First-principles data

amorphous Ga-Zn oxide (Ga:Zn = 2:1), Ga atom (bonded to 4 O; 3.07 Å from the defect) at interstitial H (charge -1; as a hydroxyl; nearest metals Ga at 2.5 Å, Ga at 2.7 Å, Ga at 3.1 Å, Ga at 3.3 Å and Ga at 3.3 Å) | r2SCAN (remark: not checked against measurements; a learned potential made the glass; metals trap two of the electrons; includes a lasting rearrangement of the glass; without the cell's charged background, about 0.2 eV higher per unit of positive charge; with the core hole its sign may differ) | initial-state Ga 1s core-level binding energy shift relative to the Ga average in the defect-free film: -0.43 eV | ΔE$_B$(Ga 1s, initial state) with respect to the same site in the defect-free cell: 0.07 eV
an extra Ti atom in amorphous Si4O5N2, charge +1, mean over cells | DD-PBE0 on r²SCAN geometries (remark: not checked against measurements; a learned potential made the glass; an electronic state is unsure; a saddle is unconfirmed) | diffusion barrier for 10 Å of travel starting at the global-minimum site: 2.47 eV
surface reaction CH$_3$CH$_2$OH_ads → CH$_3$CHOH_ads + H_ads on Mo(110) with 3.6 × 10¹⁴ cm⁻² of preadsorbed PF$_3$, A = 1.12 nm² | harmonic transition-state theory on optB88-vdW//rev-vdW-DF2 (remark: the same calculation in rev-vdW-DF2 missed its lab check on clean surfaces' barriers; any barrier to entering the layer is left out) | log₁₀ of the reaction probability per gas-surface collision at 300 °C, without blocking by the layer: 0.0
baddeleyite-type hafnium oxide, Zr$_{\mathrm{Hf}}$–In$_{\mathrm{Hf}}$ complex, charge +1, spin 1, about C1 symmetry, nucleus: In with 6 O at 2.08 to 2.33 Å, part of the defect, 2.2 Å from the atom with the most spin | PBEsol on HSE06 geometries | quadrupolar coupling constant C$_Q$ of ¹¹⁵In: 124 MHz | net spin within the atom's Voronoi cell: 0.000 electrons
copper dialuminide (space group I4/mcm, #140), substitutional Mn-Mn pair on Cu sites, θ structure, 96-site cell, d = 2.33 Å (ideal site spacing 2.40 Å), 4 host atoms neighbouring both, moments antiparallel | r2SCAN | relaxation volume difference ΔΩ$_{rel}$ (pair minus sum of isolated defects): -1.7 Å^3 | greatest distance moved by a host atom: 0.04 angstrom | Mn Bader charge: -1.86 e | shortest Mn-Cu interatomic distance: 2.44 angstrom | distance of the manganese atom from its nominal lattice position: 0.04 angstrom
O$_3$ adsorbed on the (0001) surface of ruthenium precovered with 1.3 hfac per nm², 1.59 nm² cell, hfac: hexafluoroacetylacetonate | rev-vdW-DF2 (remark: an adsorbed state may be short-lived; only a state on top of the layer, and a chemisorbed one may have been missed; it may split as it lands) | q$_{Bader}$(ads): -0.17 e | adsorption-induced work function shift Δφ: 0.37 eV | ω$_{max}$ of the adsorbate (harmonic): 1110 cm-1
Ge(100)-(2×1) with one SH and one H coadsorbed on each dimer in a non-alternating arrangement along the row, Hf atom (in Cl3Hf; bonded to 3 Cl, and to 2 S of the surface) of the adsorbed product of the step S-H* + HfCl4 → S-HfCl3* + HCl, surface concentration Γ = 0.78 nm⁻² | r²SCAN on r²SCAN+rVV10 geometries (remark: the product may have lower forms) | ground-state q$_{Bader}$(Hf): 2.26 e
amorphous In-Ga oxide (In:Ga = 2:1), O atom (bonded to 3 In at 2.04 to 2.31 Å), defect-free, quenched sample 3 | r²SCAN with semicore states (remark: such values missed their lab check; a learned potential made the glass) | ¹⁷O quadrupolar coupling constant C_Q: 5.53 MHz
CH$_2$CO* → CH$_2$* + CO* over RhSi(011) in the MnP structure type (b < a < c), Si-terminated, carrying 15.2 Si/nm², A = 1.58 nm² | rev-vdW-DF2 (remark: this method missed its lab check on clean surfaces' barriers; the clean surface was searched harder than the layer) | difference in gas-referenced transition-state energy between the covered and clean surfaces (covered − clean): 0.70 eV
Ta2N (space group P-31m), S trapped at a vacancy of N, the lowest of the inequivalent N sites | PBEsol on rescaled r²SCAN geometries (remark: not checked against measurements; the lowest interstitial has a host atom off its site, which may take a high barrier to reach; in the undisturbed crystal it would dissolve less, bind to vacancies more strongly and perhaps move faster) | base-10 logarithm of the number of vacancies per host atom needed to bind half of the sulfur atoms at 100 °C: -34.5 | base-10 logarithm of the number of vacancies per host atom needed to bind half of the sulfur atoms at 400 °C: -19.1 | base-10 logarithm of the number of vacancies per host atom needed to bind half of the sulfur atoms at 800 °C: -12.0
gallium nitride (space group P6$_3$mc, #186), decohesion at a (10-10) layer of interstitial hydrogen atoms, wurtzite phase, H areal density 3.02 nm⁻², i.e. 1 per 2 in-plane primitive cells, no net charge, cleavage between atomic layers separated by 1.84 Å, mixed Ga/N termination on each side | r²SCAN+rVV10 on r²SCAN geometries (remark: not checked against measurements) | relaxed ΔW$_{sep}$ per H atom (bulk-to-surface E$_{seg}$, negative if embrittling): -3.55 eV | relative change in relaxed work of separation with respect to the pure crystal: -41.7 % | relaxed cleavage energy (sum over both faces): 2.41 J m⁻²
H-terminated 4H-SiC(0001) with bilayer steps, reaction AlCH3(g) + H* → AlH(CH3)* (insertion in a surface bond) at a surface C atom at a step's edge, surface supercell of 2.62 nm² | ωB97M-V//r²SCAN+rVV10 with a CCSD(T) cluster correction (remark: not checked against measurements) | adsorption energy of the reactant before it reacts (negative values mean binding): -0.23 eV | reaction energy with the separated reactants as the zero of energy, to the product: -1.27 eV
COOH adsorbed on the Ir(111) surface with 1.2 preadsorbed EtCp ligands per nm², A = 1.61 nm² | r²SCAN+rVV10//rev-vdW-DF2 (remark: the same calculation in rev-vdW-DF2 missed its lab check on clean surfaces; the clean surface's cell may differ in width) | shift in adsorption energy vs. the clean surface (positive if weaker): -0.10 eV
Ru(tmm)(CO)3 adsorbed on Al-terminated RuAl(100) precovered with 6.2 CH3 per nm², 1.61 nm² cell, tmm: trimethylenemethane | rev-vdW-DF2 | q$_{Bader}$(ads): -0.09 e | adsorption-induced work function shift Δφ: -0.73 eV | ω$_{max}$ of the adsorbate (harmonic): 3143 cm-1
vacant Si site near the interface between a SiO$_2$ overlayer and Si$_{0.75}$Ge$_{0.25}$(110) constrained to the in-plane lattice of Si, at a depth of 6.5 Å in the Si$_{0.75}$Ge$_{0.25}$ from interface 2, with 2 Ge + 2 Si as nearest neighbors | HSE06 (remark: one site in one model; a nearby site is lower; a lower state of another sort isn't counted; this method missed its lab check) | defect effective U parameter centered on charge state -1: 0.34 eV
Be-Ti co-doped wurtzite GaN with 4.17% Be and 4.17% Ti on the cation sites, stress-free, single Ga$_{44}$Be$_2$Ti$_2$N$_{48}$ special quasirandom structure, collective polarization reversal through the hexagonal-BN-like intermediate | r²SCAN+rVV10 | V‡ per cation site: 22.02 Å^3 | c/a ratio at the saddle point: 1.434 | theoretical band gap (at the transition state): 2.03 eV